Computed values

the Mo₆NbW₃(100) surface (space group No. 11) (14.9 Å film) was studied in HSE06 (remark: doubtful: it includes the strain energy of another functional's geometry), where its γ_surf equals 3.5 J/m^2.
The (100) surface of AuTlS2 (space group P4/mbm) (11.1 Å film) was studied in vdW-DF3-opt2, where its work function φ equals 5.3 eV.
Within PBEsol, the AlB₄Mg(11-20) surface (space group No. 191) (4.5 Å film) is found to have a work function φ of 4.7 eV.
Within r²SCAN, Mg on the Ti site in D022 Al₃Ti (20% Mg) is found to have a lattice parameter along the a axis of 3.875 Å, a c of 8.489 Å, a ⟨d_NN⟩ (dopant site, 12-fold coordination) of 2.878 Å and a ΔV_atom/V_atom of 1.799 %.
Ge substituting for As (site 2 of 2) in Nb4AsP3 (space group Pm) (1 in 4) was studied in AM05 (remark: doubtful: it includes the strain energy of another functional's geometry), where its substitutional energy equals 1.0 eV.
AlPd₂ (space group No. 62) was studied in PBEsol, where its density of electronic states g(E) within roughly 0.4 eV on either side of the Fermi level equals 0.357 states/eV per atom.
The (001) surface of RbTiSe2 (space group C2/c) (8.3 Å film) was studied in HSE06, where its E_vac − E_CBM equals 3.5 eV.
the alpha-quartz O₂Si(0001) surface (5.5 Å film) was studied in r²SCAN, where its average nearest-neighbor distance ⟨d_NN⟩ equals 1.567 Å, its slab thickness d between the centres of the outermost atoms equals 4.516 Å and its shortest interatomic contact equals 1.514 Å.
Within r²SCAN, a neutral Au-on-In antisite defect in AuInY (space group No. 157) (27-atom cell, from the pure elements) is found to have a ΔE_f of 0.0 eV.
the MgSe₄TeZn₄(010) surface (space group No. 8) (4.1 Å film) was studied in PBEsol, where its E_vac − E_CBM equals 3.3 eV.
Within HSE06, the Ni₃Sb(100) surface (space group No. 139) (7.3 Å film) is found to have a density of electronic states g(E) within roughly 0.2 eV on either side of the Fermi level of 0.665 states/eV per atom.
Within PBEsol, a neutral Ba monovacancy in AsBa₂Pd₆Si (space group No. 166) (30-atom cell) is found to have a density of electronic states g(E) within roughly 0.4 eV on either side of the Fermi level of 0.365 states/eV per atom.
A neutral W vacancy (site 1 of 3) in W5Mo3 (space group P4/mmm) (32-atom cell) was studied in OFR2, where its density of electronic states g(E) within roughly 0.4 eV on either side of the Fermi level equals 0.582 states/eV per atom.
Ti on the Ta site in Nb₂Ru₅Ta (space group No. 55) (1 in 4) was studied in r²SCAN, where its density of electronic states g(E) within roughly 0.4 eV on either side of the Fermi level equals 0.523 states/eV per atom.
An isolated sheet of PtSe₈Sn₂Zr (space group No. 5) (1 layer) was studied in HSE06, where its E_vac − E_CBM equals 4.9 eV.
Within PET-MAD-S 1.6 (machine-learned potential), GaGeMg₂ (space group No. 11) is found to have a softest optical mode frequency at q = 0 (negative if unstable) of 75.04 1/cm.